Task: estimate the r2SCAN+rVV10 result for Cr-doped antipolar orthorhombic Pbca Hf₀.₅Zr₀.₅O₂ with 18.8% Cr on the cation sites and 4.69% charge-compensating O vacancies on the O sites (zero stress, one Hf₁₃Zr₁₃Cr₆O₆₁ special quasirandom structure (SQS)).
Answer: ECN(O) 3.3 and mean bond distance of O to its bonded neighbours 2.101 Å

Q: What does r2SCAN+rVV10 give for monoclinic (P21/c) Hf0.5Zr0.5O2 with La on 6.25% of the cation sites and Cl on 3.12% of the anion sites (stress-free, one quasi-random Hf15Zr15La2O62Cl2 cell)?
A: The ECN(O) is 3.4, the mean bond distance of O to its bonded neighbours is 2.146 Å, the ECN(Cl) is 3.6 and the mean bond distance of Cl to its bonded neighbours is 2.635 Å.

Q: What does r2SCAN+rVV10 give for antipolar orthorhombic (Pbca) Hf₀.₅Zr₀.₅O₂ with La on 6.25% of cation sites, compensating vacancies on 1.56% and uncompensated vacancies on 3.12% of O sites (zero stress, one Hf₁₅Zr₁₅La₂O₆₁ special quasirandom structure (SQS))?
A: The ECN(O) is 3.3 and the mean bond distance of O to its bonded neighbours is 2.141 Å.

Q: What does r2SCAN+rVV10 give for the polar Pca2₁ phase of Hf₀.₅Zr₀.₅O₂ with 12.5 cat.% Ce (lattice-matched to the polar phase's (111) plane under 0% biaxial strain, own minimum-energy orientation, cation disorder from a single Hf₁₄Zr₁₄Ce₄O₆₄ SQS)?
A: The ECN(O) is 3.4 and the mean bond distance of O to its bonded neighbours is 2.154 Å.